r²SCAN run on CdAt3 [C2, monoclinic] finished: formation energy = -0.73 eV/atom
SevenNet-l3i5+D3(BJ) (machine-learned potential) run on RbK2Br3 [P-3m1, trigonal] finished: formation energy = -1.98 eV/atom